Computed values

* amorphous SiO2 with 4.1 OH per nm², carrying the product of O-H* + Mo(cht)(CO)3 → O-Mo(CO)3(cht·H)*, H2 adsorbed, 1.45 nm² cell: transition-state theory on HSE06-D3(BJ)//r2SCAN+rVV10 (remark: not checked against measurements; one patch of a glass that a learned potential made; the slab has a lower form) Arrhenius activation energy of molecular desorption (250 °C) 0.07 eV, log10 of the rate constant of molecular desorption in s⁻¹ (150 °C) 12.5, log10 of the rate constant of molecular desorption in s⁻¹ (250 °C) 12.7, log10 of the rate constant of molecular desorption in s⁻¹ (350 °C) 12.8, log10 of the rate constant of molecular desorption in s⁻¹ (450 °C) 12.8
* MoO2NCl* dissociation to MoO2Cl* and N* on β-Mo2N(001) (Mo/N termination): optB88-vdW//rev-vdW-DF2 (remark: the same calculation in rev-vdW-DF2 missed its lab check) activation barrier from the adsorbed reactant 0.83 eV
* gaseous CH2(SiCl3)2, name: bis(trichlorosilyl)methane: binary-encounter-Bethe (BEB) theory on Hartree-Fock orbitals with an ωB97M-V threshold peak total electron-impact ionization cross section 24.4 Å²
* Si, As–vacancy pair (E center), in the most stable geometry along its diffusion pathway: hybrid DFT (HSE06) (remark: the same calculation in r2SCAN missed its lab check) lowest principal value of the elastic dipole (positive if it expands the crystal) (charge -1, Fermi level at the valence band top) -11.2 eV, middle principal value of the elastic dipole (positive if it expands the crystal) (charge -1, Fermi level at the valence band top) -11.2 eV, highest principal value of the elastic dipole (positive if it expands the crystal) (charge -1, Fermi level at the valence band top) -2.2 eV
* clean monoclinic HfO2(-111) surface, one impact of a neutral 15 eV Ar atom, incident along the normal, aimed at a point 0.1 Å from the highest atom, which is O, on a line that passes 0.10 Å from O at the top and 1.82 Å from Hf 0.9 Å below the top, slab at 0 K, depths below the host's highest atom, negative above it: r2SCAN molecular dynamics (remark: one trajectory, not a mean) kinetic energy of the projectile (at 1.3 fs) 15.01 eV, kinetic energy of the projectile (at 8.9 fs) 14.85 eV, kinetic energy of the projectile (at 16.7 fs) 13.25 eV, kinetic energy of the projectile (at 25.8 fs) 5.69 eV, kinetic energy of the projectile (at 28.1 fs) 3.84 eV, kinetic energy of the projectile (at 66.8 fs) 0.80 eV
* atomic O adsorbed on fluorinated bixbyite Y2O3(111), with 9.3 F per nm², surface coverage 0.52 /nm²: RPBE-D3//r2SCAN+rVV10 (remark: not checked against measurements; one of several forms of this termination) adsorption energy (negative if bound) -2.23 eV, adsorption energy (against half a free O2 molecule) 0.67 eV
* (H2)_i in amorphous In–Ga–Zn–O (In:Ga:Zn = 2:3:1), site-averaged next to voids, Fermi level at Ec, reference state: gaseous H2: hybrid DFT (HSE06) (remark: a learned potential made the glass; not checked against measurements) formation energy (charge 0, where H2 stays whole) 0.27 eV
* Ru(dmbd) adsorbed on Ru(10-15), dmbd: 2,3-dimethylbutadiene: optB88-vdW//rev-vdW-DF2 (remark: the same calculation in rev-vdW-DF2 missed its lab check) formation energy (against Ru(s), CH4(g) and H2(g)) 3.27 eV
* clean W(110) surface, reaction Hf(NMe2)4 → Hf(NMe2)3* + NMe2* (Hf(NMe2)4 = tetrakis(dimethylamido)hafnium) at a full inhibitor layer of N,N-dimethylaniline (bound by PhNMe2 → C8H10N* + ½ H2; 2.0 per nm²), cell footprint 1.48 nm², gas pressure set to 10 Pa: transition-state theory on r2SCAN+rVV10 (remark: not checked against measurements; from a constrained structure, not a true saddle; the final products' energy is unknown; with estimated vibrations) log10 of the net rate per site in s⁻¹, ignoring competing reactions (150 °C) -29.8, log10 of the net rate per site in s⁻¹, ignoring competing reactions (250 °C) -25.5, log10 of the net rate per site in s⁻¹, ignoring competing reactions (350 °C) -22.5
* gas-phase dissociative ionization e⁻ + TiMeCl → TiMe⁺ + Cl + 2 e⁻: CCSD(T)//ωB97X-D3(BJ) (remark: not checked against measurements) thermochemical threshold energy at 0 K 11.46 eV
* polar Pca2_1 Hf0.5Zr0.5O2(111) slab between the (0001) faces of two ruthenium electrodes shorted together, 6 cation planes thick, ordered alloy, hcp Ru strained to fit the film, abrupt single-domain model, polarization counted from cubic fluorite, with Y in place of all the outermost cations and 1/2 O removed for each outermost cation at its top interface: PBEsol with a finer k-mesh on r2SCAN+rVV10 geometries (remark: not checked against measurements) energy difference between the polarities (polarized up minus down) -0.13 J/m²
* Br + Si2H6 → HBr + SiH3SiH2 (abstraction, gas phase): PBE0-D3(BJ) on a saddle from the learned potential OrbMol-v2 (remark: not checked against measurements; DFT didn't confirm this saddle) transition-state electronic energy relative to the separated reactants (doublet path) -30.6 kJ/mol
* gaseous WBr4, partial pressure 10 Pa in 100 Pa of N2: unimolecular rate theory on ωB97M-V//PBE0-D3(BJ) (remark: this method missed its lab check on main-group rates) log10 of an upper bound on the total one-step unimolecular decomposition rate in s⁻¹ (100 °C) -24.5, log10 of an upper bound on the total one-step unimolecular decomposition rate in s⁻¹ (200 °C) -16.1, log10 of an upper bound on the total one-step unimolecular decomposition rate in s⁻¹ (300 °C) -10.9, log10 of an upper bound on the total one-step unimolecular decomposition rate in s⁻¹ (400 °C) -7.4, temperature at which an upper bound on the total one-step unimolecular decomposition rate reaches 0.01 s⁻¹ 660 °C
* sphalerite-structure GaN:(Mg,Hf) with 8.33 at.% Mg and 8.33 at.% Hf relative to all cations, unstressed, disorder represented by a single Ga40Mg4Hf4N48 quasirandom cell: DFT (r2SCAN) (remark: not checked against measurements) energy relative to the wurtzite phase 17.9 meV per formula unit
* amorphous InGaO_x (In/Ga = 1/1), In atom (bonded to 5 O at 2.09 to 2.17 Å), melt-quench model no. 1, without defects: HSE06 on r2SCAN geometries (remark: such values missed their lab check, which had only other elements; a learned potential made the glass) quadrupole coupling C_Q of ¹¹⁵In 280 MHz
* amorphous Si28B6P4O75 (BPSG, 3 B : 2 P : 14 Si), reaction Si-O + NH3 → Si-NH2 + H-O of one molecule with one Si-O bond, pre-reaction complex at a representative 1.64 Å Si–O bond, attacked Si coordinated by 4 O, leaving O by 2 Si at 128° to that bond: r2SCAN+rVV10 (remark: the glass is a bond-switching model; other bonds change too) Bader charge of the attacked Si 3.27 e, Bader charge of the leaving O -1.63 e, Bader charge of the molecule's N -1.34 e, Bader charge of the transferred H 0.48 e
* AlN(0001) covered by 3/4 ML NH2 + 1/4 ML NH3 at Al atop sites, band of the N-H stretch of hydrogen-bonded NH3 bonded to Al (the higher in wavenumber of 2 such; 3 modes per cell), cell area 1.0 nm²: rev-vdW-DF2 (remark: the slab has an unscreened polarization field) harmonic wavenumber (intensity-weighted mean) 3106 cm-1
* the reaction CH3C(CH3)NCHCH* → CH3CCH3* + CHCHN* on Si-terminated NiSi2(111): rev-vdW-DF2 (remark: not checked against measurements) reaction energy (each species adsorbed separately) 0.37 eV
* decomposition of adsorbed Rh(C2H4)2 to adsorbed Rh(C2H4) and adsorbed C2H4 on the Rh(111) surface: harmonic transition-state theory on optB88-vdW//rev-vdW-DF2 (remark: the same calculation in rev-vdW-DF2 missed its lab check on barriers) log10 of the forward rate constant in s⁻¹ (200 °C) 11.2, log10 of the forward rate constant in s⁻¹ (300 °C) 11.3, log10 of the forward rate constant in s⁻¹ (400 °C) 11.4, log10 of the backward rate constant in s⁻¹ (300 °C, per site at unit coverages) 10.0
* reaction Mo((CH3)3CN)2(N(CH3)2)2* → Mo((CH3)3CN)2(N(CH3)2)* + N(CH3)2* on Mo(110) precovered with 4.6 NH per nm², surface cell area 1.75 nm²: rev-vdW-DF2 (remark: this method missed its lab check on clean surfaces' barriers) activation barrier from the adsorbed reactant 0.41 eV, energy of the transition state relative to the gas-phase reactant -3.10 eV, energy of the transition state less that on the clean surface, both relative to the gas 0.87 eV
* β-Si3N4 in P63/m, interstitial O, charge -1, spin 1/2, about Cs symmetry, nucleus: O with 1 Si at 1.76 Å, part of the defect and with the most spin: r2SCAN on HSE06 geometries (remark: this charge is never the stable one) quadrupole coupling eQVzz/h of ¹⁷O -11.5 MHz, net spin on the atom (in its Voronoi cell) 0.733 electrons
* SO2 adsorbed on bare NiSi(010), in the setting Pnma, whose b is the shortest axis, coverage 0.89 per nm², intact: vdW-DF2 (remark: the thin slab distorts; the surface is metastable, as it has a lower form) shortest bond from adsorbate O to surface Si 1.74 Å
* amorphous InZnO_x (In/Zn = 1/1), O atom (bonded to 3 In and 1 Zn; to 2 In and 1 Zn without the defect; 2.63 Å from the defect) at interstitial H (charge -1; as H on metal; nearest metals Zn at 1.6 Å, Zn at 1.8 Å, In at 2.6 Å, In at 2.8 Å and Zn at 3.2 Å): LAK on r2SCAN geometries (remark: such values missed their lab check; a learned potential made the glass; usually not the lowest form at this charge; includes a lasting rearrangement of the glass) quadrupole coupling C_Q of ¹⁷O -1.89 MHz
* InGaZnO4 in the amorphous phase, O atom (bonded to 2 In, 1 Ga and 1 Zn; to 2 In and 1 Zn without the defect; 2.42 Å from the defect) at an O vacancy (charge +2; the missing O was bonded to 1 In, 1 Ga and 2 Zn; nearest metals Ga at 2.0 Å, Zn at 2.1 Å, Zn at 2.2 Å, In at 2.4 Å and Ga at 3.5 Å): DFT (r2SCAN) (remark: such values missed their lab check; a learned potential made the glass) quadrupole coupling C_Q of ¹⁷O 2.81 MHz, field-gradient asymmetry η 0.48
* amorphous In-Ga-Zn-O (In:Ga:Zn = 3:2:1), Ga atom (neighbours O at 1.77, 1.85, 1.87 and 1.89 Å; nearest metal Zn at 2.78 Å; 3.78 Å from the defect) at interstitial H (charge +1; as a hydroxyl; nearest metals In at 2.4 Å, In at 2.6 Å, Ga at 2.6 Å, Ga at 2.6 Å and Zn at 2.7 Å): r2SCAN ΔSCF (remark: not checked against measurements; a learned potential made the glass; without the cell's charged background, about 0.2 eV higher per unit of positive charge) core-level Ga 2p binding-energy shift (relative to its element's mean in the defect-free film) 0.34 eV
* polar orthorhombic (Pca21) ZrO2 with Ba on 9.38% of the cation sites and compensating vacancies on 4.69% of the O sites, stress-free, one quasi-random Zr29Ba3O61 cell, single domain, axis 1 the long one and 3 along the polarization as counted from fluorite: hybrid DFT (HSE06) (remark: not checked against measurements; the polar phase is strongly distorted) elastic constant C44 70 GPa, elastic constant C55 48 GPa, elastic constant C66 55 GPa
* gas-phase ion-pair formation e⁻ + SiF3(dmp) → SiF2(dmp)⁺ + F⁻ + e⁻, dmp: 3-dimethylaminopropyl: PBE0-D3(BJ)//ωB97X-D3(BJ) (remark: not checked against measurements) thermochemical threshold energy at 0 K 7.87 eV
* amorphous In-Ga-Zn-O (In:Ga:Zn = 2:1:2), In atom (with a share of the trapped electrons; neighbours O at 2.15, 2.15, 2.17 and 2.20 Å; nearest metal Zn at 2.73 Å; 1.88 Å from the defect) at an O vacancy (charge 0; the missing O was bonded to 1 In, 1 Ga and 2 Zn; nearest metals Zn at 1.5 Å, Ga at 1.7 Å, In at 1.9 Å, Zn at 2.6 Å and Zn at 3.6 Å): r2SCAN ΔSCF (remark: not checked against measurements; a learned potential made the glass) core-level In 3d binding-energy shift (relative to its element's mean in the defect-free film) -0.18 eV
* interstitially incorporated N2 molecule in amorphous gallium-zinc oxide (Ga:Zn molar ratio of 5:1), site next to a void, relaxing at q = 0 to an N2 molecule with no N–metal bonds, Fermi level at the CBM, referenced to gas-phase N2: DFT (r2SCAN) (remark: a learned potential made the glass; not checked against measurements; without dispersion; one site in one model) formation energy (charge 0) 0.91 eV
* gas-phase dissociative electron attachment e⁻ + CF2=CFCH=CH2 → CH2CHCCF2 + F⁻, parent molecule: 1,1,2-trifluoro-1,3-butadiene: B2GP-PLYP-D3(BJ)//ωB97X-D3(BJ) (remark: not checked against measurements) thermochemical threshold energy at 0 K 1.45 eV
* bare Cu(100) surface, ordered monolayer of the phosphonic acid C11H25O3P (R-PO(OH)2 → RPO3H* + ½ H2, R = undecyl), coverage 5.26 molecules nm⁻², 2 per surface cell: optB88-vdW on rev-vdW-DF2 geometries (remark: not checked against measurements; noisy by about 0.05 eV) work function of the uncoated surface 4.83 eV
* V_O defect in the interface region of a-Al2O3 on a-InGaZn4O7, 2.6 Å into the amorphous InGaZn4O7 from interface 2, total charge 0, reaction: the O vacancy + H2 → 2 H on its cations: HSE06 + transition-state theory with a kT/h prefactor (remark: one path at one site in one model; the start differs between HSE06 and r2SCAN; not checked against measurements) log10 of the zero-point-corrected forward rate per second (at 125 °C) 0.3, log10 of the zero-point-corrected forward rate per second (at 400 °C) 5.7